WRh3 in Pm-3m, (111) surface, 11.0 Å film
functional: HSE06
calculated bandgap: 0.00 eV

Co2Pt(001) surface in I41/amd, no. 141, t_film = 11.0 Å
functional: PBEsol+DMFT
calculated bandgap: 0.00 eV

Fe3PbGe2 in P6/mmm, no. 191
functional: r2SCAN
calculated bandgap: 0.00 eV

Ta4V4FeCo3 in P422, no. 89
functional: HSE06
calculated bandgap: 0.00 eV